Calculated properties

Within r2SCAN-D4//ωB97X-D3(BJ), the SiClBr + Cl channel of gas-phase SiCl2Br dissociation (remark: not checked against measurements) is found to have a bond dissociation energy at 0 K of 3.14 eV. Within ωB97M-V//ωB97X-D3(BJ), the gas-phase dissociation IrMeCl3 → IrCl3 + CH3 (remark: not checked against measurements) is found to have a bond dissociation energy at 0 K of 2.24 eV. the gas-phase dissociation SeCl(OMe) → SeCl + OCH3 was studied in ωB97M-V//ωB97X-D3(BJ) (remark: not checked against measurements), where its bond dissociation energy at 0 K equals 2.25 eV. Within PBE0-D3(BJ)//ωB97X-D3(BJ), the gas-phase dissociation Co(CO)(NO)(NCMe) → Co(NO)(NCMe) + CO (NCMe: acetonitrile) (remark: not checked against measurements) is found to have a bond dissociation energy at 0 K of 1.22 eV. the Ni(OH) + F channel of gas-phase NiF(OH) dissociation was studied in B2GP-PLYP-D3(BJ)//ωB97X-D3(BJ) (remark: not checked against measurements; spin-contaminated; an electronic state is unsure), where its bond dissociation energy at 0 K equals 5.47 eV. the BiO + Cl channel of gas-phase BiOCl dissociation was studied in ωB97M-V//ωB97X-D3(BJ) (remark: not checked against measurements), where its bond dissociation energy at 0 K equals 2.87 eV. Within ωB97M-V//ωB97X-D3(BJ), the gas-phase dissociation SiMe(OMe)3 → Si(OMe)3 + CH3 (remark: not checked against measurements) is found to have a bond dissociation energy at 0 K of 4.23 eV. the ClNO + O channel of gas-phase ClNO2 dissociation was studied in r2SCAN-D4//ωB97X-D3(BJ) (remark: not checked against measurements), where its bond dissociation energy at 0 K equals 3.29 eV.